Formula, Space group, Case, Theory, Result
CoPd2, C2/m, ferromagnetic order, HSE12s, computed electronic band gap 0.00 eV
Pb3Si3N8, P-6, +0.8% (0001) biaxial strain, hybrid DFT (HSE06), volume 13.9 A^3/atom
SnP2, Pa-3, -, DFT (r2SCAN), ν_VRH 0.262; longitudinal acoustic velocity (polycrystalline average) 5.348 km s⁻¹; S-wave velocity of the polycrystalline material 3.037 km s⁻¹; Debye temperature from elastic constants 364.0 K
Zr2Ag, Cmmm, fixed Ti2Ag cell, PBEsol+SOC, computed electronic band gap 0.00 eV
Nb15Co, Cmmm, uniaxially strained by -0.8% along [010], GFN1-xTB (tight binding), strain-induced change in total energy 0.278 meV/atom; uniaxial tensile stress (negative in compression) -0.873 GPa
ScTiNO2, Imma, -, SCAN, computed lowest direct bandgap 0.165 eV
VTe3, Cmcm, external pressure of 0.5 GPa, SG4, D(E) averaged from about 0.2 eV below to about 0.2 eV above EF 0.517 states/eV per atom
C10H16N2O8Pd, P1, external pressure of 1 GPa, hybrid DFT (HSE06), computed lowest direct bandgap 4.384 eV
Ag2CuGa2, I4mm, -, DFT-PBEsol, lowest zone-center optical phonon frequency (negative if imaginary) 80.09 cm-1
MgAg2SnS4, P-42m, -, DFT-PBEsol, formation enthalpy -0.53 eV atom⁻¹
rhombohedral sulphur, R-3, "biaxially strained by +2.25% in the (0001) plane, cell otherwise fixed", DFT (r2SCAN), directional harmonic mean hole mass ⟨1/mh*⟩⁻¹ 2.887 mₑ
MnPtPdZn, F-43m, external pressure of 4 GPa, DFT (LDA), D(E) averaged from about 0.2 eV below to about 0.2 eV above EF 0.494 states/eV per atom; mean carrier speed at the Fermi energy 5.352 10⁵ m/s; spin polarization near EF -31.59 %; maximum local spin moment 3.553 Bohr magnetons